formula, space group, method, remark, heat of formation [eV atom⁻¹]
AgSe3, P4/mmm, DFT (PBEsol), -, 0.10
KH2PO3S, Cm, DFT (PBEsol), -, -1.60
Ga4SbAs3, P-43m, MACE-MPA-0 (machine-learned potential), -, -0.28
PtNi3GeSi, P3m1, PET-OMat-S (machine-learned potential), -, -0.39
ordered HgSe0.8Te0.2, I-4m2, DFT (PBE), doubtful: it includes the strain energy of another functional's geometry, -0.18
ordered Hg0.25Zn0.75S, P3m1, DFT (PBEsol), -, -0.63
GeBiSbTe4, I-4m2, PET-OMat-S (machine-learned potential), -, -0.03
W7Mo, P-4m2, PET-OMat-S (machine-learned potential), -, 0.11